amorphous Al2O3 with 7.2 OH per nm², reaction [C2H5O]* + Mo(PhEt)2 → [C2H5O]Mo(PhEt)* + PhEt (Mo(PhEt)2 = bis(ethylbenzene)molybdenum) at a full inhibitor layer of ethanol (bound by EtOH + OH* → C2H5O* + H2O; 5.4 per nm²), 1.11 nm² cell, gas at 10 Pa / transition-state theory on rev-vdW-DF2//r²SCAN+rVV10 (remark: not checked against measurements; an unconfirmed saddle; one patch of a glass that a learned potential made; the slab has a lower form; with estimated vibrations) / log10 of the reaction probability at 250 °C: -28.7
gaseous W(CO)(PH3)⁺, cation of: carbonyl(phosphine)tungsten / ωB97M-V//ωB97X-D3(BJ) / 2S+1 (ground state): 6
δ-Ni2Si(100) slab in which one Ni atom 4.4 Å below the Ni-terminated surface is replaced by P, axes b < a < c / BEEF-vdW on rescaled rev-vdW-DF2 geometries (remark: the same calculation in rev-vdW-DF2 missed its lab check on pure metals; the clean slab may be magnetic) / ΔE for host + PH3(g) → host with P replacing one Ni + 3/2 H2(g) + Ni(s, ferromagnetic): 2.08 eV
gaseous BH⁺, doublet, cation of: boron monohydride / ωB97X-D3(BJ) / B–H distance: 1.209 Å